1. La5In4Ga in P4/mmm: DFT (r2SCAN) wavelength at the reflectance minimum 630 nm, reflectivity at the bottom of the spectral dip 57 %